{"compound": "La2RuAu", "space_group": "P2/m", "method": "r²SCAN", "ħω_p [eV]": 4.17, "RMS Fermi velocity [×10⁵ m/s]": 5.64, "figure of merit ρ0λ [×10⁻¹⁶ Ω m²]": 16.7, "smallest principal plasma frequency [eV]": 3.50, "maximum plasma frequency [eV]": 4.82, "best-axis ρλ [×10⁻¹⁶ Ω m²]": 12.9}
{"compound": "C6H10MnN8O", "space_group": "P-1", "method": "r2SCAN+rVV10", "C11 [GPa]": 28.6, "C12 [GPa]": 20.3, "C13 [GPa]": 6.5, "C22 [GPa]": 32.2, "C23 [GPa]": 10.6, "C33 [GPa]": 43.4}
{"compound": "PtRu6Ta5", "space_group": "Immm", "method": "r²SCAN", "N(EF) including spin-orbit coupling [per eV per atom]": 0.46, "cohesive energy Ec including the spin-orbit interaction [eV/atom]": 7.05}
{"compound": "RhTi", "space_group": "Cmmm", "method": "r²SCAN", "Ti–Rh nearest-neighbor distance [angstrom]": 2.64}
{"compound": "Nb2CeRb2O7", "space_group": "Cmcm", "method": "r2SCAN+U", "volume [Å3/atom]": 15}
{"compound": "Ag2ZrF7", "space_group": "C2/c", "method": "r²SCAN", "ΘCW [K]": 292}
{"compound": "EuAsO2Br", "space_group": "P21/m", "method": "r²SCAN", "Eu 5d orbital occupancy per atom": 0.9, "band center ε_5d − E_VBM of occupied Eu states [eV]": -5.61, "Eu 4f orbital occupancy per atom": 6.9, "band center ε_4f − E_VBM of occupied Eu states [eV]": -0.14, "As 4s orbital occupancy per atom": 1.4, "band center ε_4s − E_VBM of occupied As states [eV]": -10.44}
{"compound": "Ba2RhN", "space_group": "P4/mmm", "method": "r2SCAN+rVV10", "volume [Å3/atom]": 30}
{"compound": "InAuMg6", "space_group": "P-6m2", "method": "r²SCAN", "volume [Å3/atom]": 20}
{"compound": "Y2OSe2", "space_group": "Ibam", "method": "r²SCAN", "volume [Å3/atom]": 21}
{"compound": "SnRh8Sb2", "space_group": "Immm", "method": "r²SCAN", "modulus of rigidity (G) [GPa]": 73.6, "E-modulus [GPa]": 196, "lateral contraction ratio ν": 0.33, "ρ [g cm⁻³]": 11.1, "modulus of hydrostatic compression [GPa]": 197, "A^U": 0.93}
{"compound": "K2As3", "space_group": "Fmmm", "method": "r2SCAN+rVV10 shifted to the HSE06 gap", "refractive index n (λ → ∞)": 2.94, "ε∞": 8.63, "refractive index at 589 nm": 1.48, "long-wavelength refractive-index anisotropy": 1.196, "birefringence at 589 nm": 1.046, "direct absorption onset at α = 1 μm⁻¹ [eV]": 0.88}
{"compound": "ZnMg5Sc2", "space_group": "Amm2", "method": "r²SCAN", "ε″ (interband, 3 eV)": 11, "ε″ (interband, 5 eV)": 5.0}
{"compound": "ScTi2Ir3", "space_group": "P4/mmm", "method": "r²SCAN", "average Sc Bader charge [e]": 1.60, "average Ti Bader charge [e]": 1.58, "average Ir Bader charge [e]": -1.59}
{"compound": "monoclinic AgO", "method": "r²SCAN", "energy separation between the two highest valence bands [eV]": 0.00}
{"compound": "V4Zn2O9", "space_group": "P-1", "method": "r2SCAN+U", "⟨V_Bader⟩(Zn) [Å^3]": 8.7, "⟨V_Bader⟩(V) [Å^3]": 7.4, "⟨V_Bader⟩(O) [Å^3]": 11.5}
{"compound": "LiAlMo2O8", "space_group": "P-1", "method": "r2SCAN shifted to the HSE06 gap", "n (λ = 589 nm, E at 22° to b)": 2.02, "refractive index n at 36° from [100] (λ = 589 nm)": 2.02, "principal refractive index at 589 nm (axis inclined 25° to c)": 2.10}
{"compound": "AuMoTa", "space_group": "P21/m", "method": "r²SCAN", "maximum ρλ over the transport axes [×10⁻¹⁶ Ω m²]": 25.3}
{"compound": "NpSrCsCl6", "space_group": "P-31c", "method": "r2SCAN+U", "volume [Å3/atom]": 40}
{"compound": "Ga2In5", "space_group": "P-1", "method": "r²SCAN", "modulus of rigidity (G) [GPa]": 10.1, "E-modulus [GPa]": 27.9, "lateral contraction ratio ν": 0.38, "ρ [g cm⁻³]": 6.75, "modulus of hydrostatic compression [GPa]": 39.2, "A^U": 0.66}
{"compound": "AlGaTi4", "space_group": "C2/m", "method": "r²SCAN", "position of the reflectivity dip [nm]": 490, "R at the reflectance dip [%]": 52}
{"compound": "CoS", "space_group": "P4/nmm", "method": "r2SCAN+rVV10", "position of the reflectivity dip [nm]": 480, "R at the reflectance dip [%]": 38}
{"compound": "Tl3HoI6", "space_group": "C2", "method": "r2SCAN+rVV10", "remark": "4f levels left out", "calculated band gap [eV]": 2.9}
{"compound": "AlGa2Zn8", "space_group": "C2/m", "method": "r²SCAN", "incompressibility [GPa]": 72}
{"compound": "Ti2LiI6", "space_group": "P-1", "method": "r2SCAN+U+rVV10", "Ti–I nearest-neighbor distance [angstrom]": 2.70, "Li–I nearest-neighbor distance [angstrom]": 2.84}
{"compound": "Sc4Ir2Ag", "space_group": "R-3m", "method": "r²SCAN", "calculated band gap [eV]": 0.0}
{"compound": "IrKCl6", "space_group": "F-43m", "method": "r2SCAN+rVV10", "K-site Vzz [×10²¹ V/m²]": 0.00, "Ir-site Vzz [×10²¹ V/m²]": 0.00, "Cl-site Vzz [×10²¹ V/m²]": 21.6, "EFG asymmetry (Cl)": 0.08, "magnitude of CQ(Cl) [MHz]": 42.7, "highest Cl NQR frequency [MHz]": 21.4}
{"compound": "Cu2GaSeS2", "space_group": "Cc", "method": "r²SCAN", "incompressibility [GPa]": 81}
{"compound": "Mg30CoAlO32", "space_group": "P4/mmm", "method": "r2SCAN+U", "depth of the other spin channel's band edge below the valence band maximum [eV]": 0.70, "spin splitting between the conduction band edges [eV]": 0.01}
{"compound": "Pt2GaSe3", "space_group": "P-3m1", "method": "r2SCAN+rVV10", "position of the reflectivity dip [nm]": 520, "R at the reflectance dip [%]": 49}
{"compound": "CuNiMg2", "space_group": "Fm-3m", "method": "r²SCAN", "position of the reflectivity dip [nm]": 670, "R at the reflectance dip [%]": 57}
{"compound": "Cu6LaP2", "space_group": "P4/mmm", "method": "r²SCAN", "hyperbolic spectral bandwidth Δ(ħω) [eV]": 0.00, "interband ε2 averaged over 800–2500 nm": 23}